Simulation summary

compound, system, functional, remark, result
a-SiO2 with 4.1 surface OH sites per nm², "etch step (*O)SiCl3 + HCl(g) + H2O(g) → *OH + H2O(g) + SiCl4(g) (HCl breaking the last Si-O back bond, with H2O as the proton's relay; once the site has reacted with 2 HCl), at the Si that starts bonded to O at 1.61, Cl at 2.01, Cl at 2.03 and Cl at 2.04 Å, whose 1.61 Å bond breaks, 1.45 nm² cell", RPBE//r²SCAN+rVV10, "r2SCAN+rVV10 missed its lab check on barriers; a proton is already shared or passed in the adsorbed state; one patch of a glass that a learned potential made; one site of one small amorphous model; the surface is metastable, as it has a lower form", "Ea (from the adsorbed state) 1.65 eV; maximum energy increase from any state to any later state along the reaction path, counting desorption 1.69 eV"
clean (100)-oriented TiN surface, "reaction [C4H9S]* + Zr(NMe2)4 → NMe2* + [C4H9S]Zr(NMe2)3 (Zr(NMe2)4 = tetrakis(dimethylamido)zirconium) at a full inhibitor layer of butanethiol (bound by BuSH → C4H9S* + ½ H2; 5.6 per nm²), less one molecule per cell,, 1.78 nm² cell", r²SCAN+rVV10, "not checked against measurements; a higher saddle may lie on the way; from a constrained structure, not a true saddle; its electronic state is in doubt; the reference layer relaxed to a lower form", activation barrier relative to the adsorbed state 3.09 eV
sixfold-coordinated site on the α-AlF3 (01-12) surface, "ligand transfer F* + SiCl4 → Cl* + SiFCl3, which hands Cl to a top Al atom (originally bonded to 6 F; already with 2 Cl in place of as many F), 1.92 nm² cell", rev-vdW-DF2//r²SCAN+rVV10, r2SCAN+rVV10 missed its lab check on barriers; the products lie above the transition state; the saddle covers only part of the step, Ea from the adsorbed state 0.77 eV; transition-state energy relative to the separated reactants 0.27 eV
"P-doped silica glass (PSG, atomic P/Si = 1/8, Si32P4O74 supercell)", "reaction P-O + NH3 → P-NH2 + H-O of one molecule with one P-O bond, at the bond with the lowest transition state found", rev-vdW-DF2 on r²SCAN+rVV10 geometries, "barely checked against measurements; the glass is a bond-switching model; probably about 0.2 eV too low, to judge by coupled cluster on molecules; a higher saddle may lie on the way", ETS − E(lowest state of the molecule beside the bond) 1.17 eV
"mono-Cl-terminated Si(111), one Cl per top-layer Si", "etch step (*Si)3SiCl + Cl(g) → (*Si)2SiCl2 + *Si• (Cl• breaking the Si-Si back bond), 1.15 nm² cell", RPBE//r²SCAN+rVV10, r2SCAN+rVV10 missed its lab check on barriers; its electronic state is in doubt; semilocal DFT tends to lower or remove radicals' barriers; the etchant has already bound at the start; the saddle may be that of another motion, activation barrier relative to the initial state 0.13 eV; overall barrier (largest rise from any state to a later one) 0.58 eV
clean Si(001)-2x1 with its in-plane lattice constant changed by +3.0%, "reaction Sn (second layer) + Si (top layer) → Sn (top layer) + Si (second layer) (direct exchange between the top two layers; the two bonded atoms swap places directly, with no adatom or vacancy to help), 2.51 nm² cell", r²SCAN+rVV10, not checked against measurements, activation barrier 1.42 eV; barrier for the reverse reaction 1.89 eV
hydroxylated hexagonal-phase La2O3 (0001) (OH coverage = 10.0 nm⁻²), "reaction O-H* + O-Hf(NMe2)3* → (O)2Hf(NMe2)2* + HNMe2 (later ligand exchange; following O-H* + Hf(NMe2)4 → O-Hf(NMe2)3* + HNMe2; the grafted Hf is bonded to one O and two OH of the surface), 1.20 nm² cell", rev-vdW-DF2//r²SCAN+rVV10, r2SCAN+rVV10 missed its lab check on barriers, "activation barrier 0.20 eV; reverse barrier from the adsorbed products 0.73 eV; energetic span δE, max(Ej − Ei) with state j after state i, desorption included 0.59 eV"
otherwise clean Si0.75Ge0.25(001)-(2×1) coherently strained to Si (−1.0% strain), "reaction Cl* + H* → HCl(g) (recombinative desorption) at neighbouring atoms of two dimers in one row (Si-Cl and Ge-H), 2.36 nm² cell", rev-vdW-DF2//r²SCAN+rVV10, r2SCAN+rVV10 missed its lab check on barriers; no saddle was found; one random arrangement of the alloy, activation barrier 1.88 eV
clean (111) facet of Cu, "reaction HBpin → B(pin)* + H* (HBpin = pinacolborane), 0.88 nm² cell", RPBE//r²SCAN+rVV10, r2SCAN+rVV10 missed its lab check on barriers, activation barrier relative to the adsorbed state 0.64 eV; transition-state energy relative to the separated reactants 1.26 eV
clean (110) facet of W, "reaction C4H7O* + H2O → butanal + OH* at a full inhibitor layer of butanal (bound by butanal → C4H7O* + ½ H2; 4.0 per nm²), 1.48 nm² cell", RPBE//r²SCAN+rVV10, r2SCAN+rVV10 missed its lab check on layers' densities and losses; a higher saddle may lie on the way, activation barrier relative to the adsorbed state 1.45 eV; transition-state energy relative to the separated reactants 1.60 eV
amorphous HfO2 film surface with an areal OH density of 6.7/nm², "reaction Ru(dmbd)(CO)3 → Ru(dmbd)(CO)2* + CO (Ru(dmbd)(CO)3 = tricarbonyl(2,3-dimethylbutadiene)ruthenium), 1.19 nm² cell", r²SCAN+rVV10, this method missed its lab check on barriers; one patch of a glass that a learned potential made; other bonds change too; the saddle may be that of another motion, activation barrier relative to the adsorbed state 1.81 eV; transition-state energy relative to the separated reactants 0.72 eV
amorphous Al2O3 film surface with an areal OH density of 7.2/nm², "reaction OH* + OctSH → C8H17S* + H2O (OctSH = 1-octanethiol), 2.22 nm² cell", optB88-vdW//r²SCAN+rVV10, r2SCAN+rVV10 missed its lab check on barriers; a lower path may exist; one patch of a glass that a learned potential made; the slab has a lower form, activation barrier relative to the adsorbed state 1.18 eV; transition-state energy relative to the separated reactants -0.32 eV
"a-Si2N2O (1.7 NH2 nm⁻², 3.4 OH nm⁻², 3.4 NH nm⁻²)", "etch step (*NH)2(*O)Si(OH) + HF(g) → (*NH)(*O)SiF(OH) + *NH2 (HF breaking the Si-N back bond, with a neighbouring group of the surface as the proton's relay), at the Si that starts bonded to O at 1.62, O at 1.66, N at 1.70 and N at 1.73 Å, whose 1.70 Å bond breaks, 1.18 nm² cell", HSE06-D3(BJ)//r²SCAN+rVV10, "r2SCAN+rVV10 missed its lab check on barriers; a higher saddle may lie on the way; its edge-sharing tetrahedra may be unusually reactive; one patch of a glass that a learned potential made; one site of one small amorphous model; the surface is metastable, as it has a lower form", "Ea (from the adsorbed state) 1.63 eV; transition-state energy relative to the separated reactants 0.81 eV; energy barrier for the reverse reaction, starting from an intermediate 0.73 eV; overall energy barrier (largest rise from any state to a later one) 1.63 eV"
clean (111) facet of Pt, "reaction RuCpEt(CO)2 → Ru(C5H5)Et(CO)* + CO* (RuCpEt(CO)2 = dicarbonyl(cyclopentadienyl)(ethyl)ruthenium), 1.07 nm² cell", RPBE//r²SCAN+rVV10, r2SCAN+rVV10 missed its lab check on barriers; its electronic state is in doubt, activation barrier relative to the adsorbed state 0.33 eV; transition-state energy relative to the separated reactants 0.51 eV
"non-crystalline RuO2 skin on Ru(0001) carrying 3.8 OH groups per nm² (native oxide of ruthenium, modelled)", "reaction O-H* + Ru(tmm)(CO)3 → O-Ru(CO)3(tmm·H)* (Ru(tmm)(CO)3 = tricarbonyl(trimethylenemethane)ruthenium), 1.57 nm² cell", optB88-vdW//r²SCAN+rVV10, r2SCAN+rVV10 missed its lab check on barriers; a lower path may exist; includes a change of the surface's moments; its electronic state is in doubt; one patch of a glass that a learned potential made; the adsorbed molecule has a nearly broken bond, activation barrier relative to the adsorbed state 0.60 eV
otherwise H-covered Ge(001)-2×1, "reaction Si2H6(g) → Si2H5* + H* (dissociative adsorption) at the two atoms of one dimer (bare Ge and bare Ge), 2.56 nm² cell", HSE06-D3(BJ)//r²SCAN+rVV10 with a ωB97M-V cluster correction, r2SCAN+rVV10 missed its lab check on barriers, Ea from the adsorbed state 0.72 eV; transition-state energy relative to the separated reactants 0.11 eV; barrier for the reverse reaction 2.01 eV; overall energy barrier (largest rise from any state to a later one) 0.72 eV